Formula  System  Method  Remark  Zr-91 spin-dipolar hyperfine constant A_dip (A∥ = A_iso + 2A_dip) [MHz]
baddeleyite (zirconium(IV) oxide)  Ta_Zr-Cl_O, charge 0, spin 1, on the O site with 3 Zr at a mean 2.09 Å, about C1 symmetry, nucleus: Zr with 7 O at 2.05 to 2.28 Å, 3.19 Å from the atom with the most spin  PBEsol on HSE06 geometries  hardly checked against measurements for such a metal; the isotropic part lacks core polarization  -1.34